Simulation summary

With PBEsol, we obtain for PbAg2SiS4 (Aem2, orthorhombic) (remark: doubtful: the gap is so narrow that the bands may be inverted) an orientationally averaged effective hole mass (harmonic average) of 0.728 m0.